First-principles data

When SrNi₂(AsO₄)₂ [R3̄, #148] is calculated with r²SCAN+U, the rigidity modulus is 46 GPa and the Young's modulus is 113 GPa.
We ran DFT-r2SCAN on B2 PdAl and found that its magnetization M is 0.00 μB per atom.
When Sc₆Ga₂N [Fm3̄m, #225] is calculated with DFT-r2SCAN, the E_f is -0.83 eV per atom.
When the (0001) facet of MnPd₅ [P6̄2m, #189] is calculated with DFT-r2SCAN, the E_surf is 1.48 J/m2.
When Fe₅Cr(PO₄)₆ [R3, #146] is calculated with r²SCAN+U, the average volume per atom is 11.8 Å^3/atom.
We ran DFT-r2SCAN on the (101̄2) facet of Ba₂H₃I [P3̄m1, #164] and found that its E_surf is 0.38 J/m2.
When NaLaNb₂O₇ [I4̄m2, #119] is calculated with DFT-r2SCAN, the bulk modulus is 88 GPa.
We ran r²SCAN+rVV10 on K₃Ag₃Bi₂ [R3̄m, #166] and found that its rigidity modulus is 12 GPa and its Young's modulus is 30 GPa.